{"compound": "Si(100)-(2×1), with one H on each dimer atom", "system": "band of the antisymmetric C-H stretch of CH3 bonded to Si (6 modes per cell) at the reacting site after the step Si-H* + SiMe3(NMe2) → Si-SiMe3* + HNMe2, 1.2 nm² cell", "method": "r2SCAN+rVV10", "remark": "the product may have lower forms", "intensity-weighted mean harmonic frequency [cm⁻¹]": 3096, "anharmonic wavenumber estimated from a Morse potential [cm⁻¹]": 2967, "vibrational wavenumber in the harmonic approximation with hydrogen exchanged for deuterium [cm⁻¹]": 2290}
{"compound": "alpha-quartz SiO2", "system": "H interstitial adjacent to F on the O site, charge 0, C1 symmetry, local vibrational mode: the 3rd highest of 4, mainly a stretch of Si-F, in a phonon gap", "method": "PBEsol at r2SCAN's lattice", "remark": "its lab check passed, but had no case like this", "harmonic vibrational wavenumber [cm⁻¹]": 912}
{"compound": "β-Si3N4(0001) (NH2: 6.0 nm⁻², NH: 6.0 nm⁻²)", "system": "loss peak (mostly the bend of NH bonded to two Si) in the infrared difference spectrum (after less before, reacting groups only, field normal to the surface, 20 cm-1 line width) of the step N-H* + SiH2I2 → N-SiH2I* + HI, 1.5 nm² cell", "method": "r2SCAN+rVV10", "remark": "such values missed their lab check in r2SCAN+rVV10; the product may have lower forms", "ω_harm [cm⁻¹]": 1221}
{"compound": "monoclinic HfO2", "space_group": "P21/c", "system": "Ca on the Hf site adjacent to C on the O site, charge +2, at a 3-fold site of O, C1 symmetry, local vibrational mode: the highest of 2, mainly a stretch of O-C", "method": "PBEsol at r2SCAN's lattice", "remark": "its lab check passed, but had no case like this", "harmonic vibrational wavenumber [cm⁻¹]": 1285}
{"compound": "hydroxylated α-Al2O3(0001), with 15.3 bridging OH per nm²", "system": "band of the antisymmetric C-H stretch of CH3 bonded to Si (6 modes per cell) at the reacting site after the step O-H* + SiMe3Cl → O-SiMe3* + HCl, 1.4 nm² cell", "method": "r2SCAN+rVV10", "remark": "such values missed their lab check in r2SCAN+rVV10; the product may have lower forms", "intensity-weighted mean harmonic frequency [cm⁻¹]": 3084, "anharmonic wavenumber estimated from a Morse potential [cm⁻¹]": 2956, "vibrational wavenumber in the harmonic approximation with hydrogen exchanged for deuterium [cm⁻¹]": 2281}
{"compound": "wurtzite GaN", "space_group": "P63mc", "system": "N interstitial adjacent to the H interstitial, charge 0, C1 symmetry, local vibrational mode: the 2nd highest of 8, a bend or wag of H across its bond to N", "method": "r²SCAN", "harmonic vibrational wavenumber [cm⁻¹]": 1464, "harmonic vibrational frequency with the defect's ¹⁴N replaced by ¹⁵N [cm⁻¹]": 1462, "harmonic vibrational frequency with one ¹⁴N atom 1.02 Å from the defect's H replaced by ¹⁵N [cm⁻¹]": 1462}